## Co3Fe13 in Amm2
r2SCAN results
average volume per atom: 11.5 Å3/atom

## La3Pd7Au2 in R-3m
r2SCAN results
average volume per atom: 19.7 Å3/atom

## Cd4PbTe5 in Imm2
r2SCAN+rVV10 results
average volume per atom: 36.8 Å3/atom

## CuNiLa2Si4 in Amm2
r2SCAN results
average volume per atom: 18.3 Å3/atom

## Nb3PdS6 in R-3
r2SCAN results
average volume per atom: 18.5 Å3/atom

## Pt9MnSc2 in P4/mmm
r2SCAN results
average volume per atom: 15.5 Å3/atom

## CoCdBi2O6 in P1
r2SCAN+U results
average volume per atom: 13.7 Å3/atom

## UPm2O6 in Immm
r2SCAN results
average volume per atom: 13.3 Å3/atom